{"formula": "monoclinic SnNi2Pd4Ge2", "sg": "Pm, #6", "xc": "r2SCAN", "remark": "doubtful: the cell and its end members may not have kept one structure", "energy of mixing from Pd4Ni2Ge3 and Pd4Ni2Sn3 in the Amm2 structure [meV/atom]": -12.25}